Calculated properties

Al2GaP3 in Immm was studied in r2SCAN+rVV10, where its density of states within about 0.2 eV of the Fermi level equals 0.395 states/eV per atom. Within HSE06, Hg3BeS4 in I-42m (+0.5% (001) biaxial strain) is found to have a calculated smallest direct gap of 1.385 eV, an energy relative to the unstrained cell of 0.251 meV/atom and a mean in-plane stress, positive in tension of 0.359 GPa. Within MACE-MPA-0 (machine-learned potential), TaFeIrZn in F-43m is found to have a volume of 14 Å³/atom. Within PBEsol, PdRuSi in F-43m is found to have a formation energy of -0.4 eV/atom. SnAg2 in Cmcm was studied in PBEsol (remark: doubtful: it relaxed to a cell whose proportions differ from the given one's by over 8%), where its electron-phonon coupling constant λ equals 0.587 and its electrons' mean free path at 300 K equals 8.249 nm. Cd4SSeTe2 in Amm2 was studied in PET-OMAD-S (machine-learned potential), where its shear modulus (Hill average) equals 14.23 GPa, its Young's modulus (Hill average) equals 38.77 GPa, its highest zone-centre vibration of the computed cell equals 244.4 cm⁻¹, its Poisson's ratio (Hill average) equals 0.362, its longitudinal speed of sound in a polycrystal equals 3.425 km/s and its transverse speed of sound in a polycrystal equals 1.591 km/s. Mo3TiS6Te2 in P3m1 was studied in LDA, where its density of states within about 0.4 eV of the Fermi level equals 0.194 states/eV per atom. Within r2SCAN, Hg5Cd3S6Se2 in P3m1 is found to have a formation energy of -0.4 eV/atom.